{"formula": "tetragonal Fe2Co2N", "sg": "P4/mmm, tetragonal", "case": "at 10 GPa", "xc": "DFT-PBE", "lattice constant a [Å]": 3.720, "lattice constant c [Å]": 3.644, "density [g/cm³]": 8.019, "mean distance to the nearest neighbour [Å]": 1.994, "shortest distance from N to its first shell of neighbours [Å]": 1.822, "longest distance from N to its first shell of neighbours [Å]": 1.860}
{"formula": "C15 YAl2", "case": "at 1 GPa", "xc": "DFT-PBEsol", "density of states within about 0.2 eV of the Fermi level [states/eV per atom]": 0.613}
{"formula": "GaB3N2Sb2", "sg": "Pmm2", "xc": "rVV10", "density of states within about 0.2 eV of the Fermi level [states/eV per atom]": 0.114}
{"formula": "NiAs-type MnSb", "case": "on the lattice of MnBi", "experiment": "unstrained MnSb (NiAs type, P63/mmc): ordered moment = 3.3 μB (powder, for Mn, 293 K, magnetic form factor extrapolated to zero scattering vector, neutron diffraction)", "xc": "DFT-PBE", "density of states within about 0.2 eV of the Fermi level [states/eV per atom]": 0.523, "spin polarisation near the Fermi level [%]": 7.22, "largest spin moment on one atom [μB]": 3.377}